Computed values

rev-vdW-DF2 predicts that CH3CH(CH2)NC adsorbed on Ni(111) has a shortest bond from adsorbate C to surface Ni of 1.88 Å, a longest C-N bond length within the adsorbate of 1.46 Å and a longest C-C bond length within the adsorbate of 1.54 Å.

rev-vdW-DF2 predicts that CHCHCHCHCH adsorbed on Ni-terminated δ-Ni2Si(100) (axes b < a < c) has a shortest bond from adsorbate C to surface Ni of 1.92 Å and a longest C-C bond length within the adsorbate of 1.48 Å.

rev-vdW-DF2 predicts that CH3N(C)CH2CH2N(CH2)CH3 adsorbed on Al/Ni-terminated NiAl(110) has a shortest bond from adsorbate C to surface Ni of 1.92 Å, a shortest bond from adsorbate C to surface Al of 2.24 Å, a shortest bond from adsorbate N to surface Al of 2.14 Å, a longest C-N bond length within the adsorbate of 1.51 Å and a C-C bond length within the adsorbate of 1.53 Å.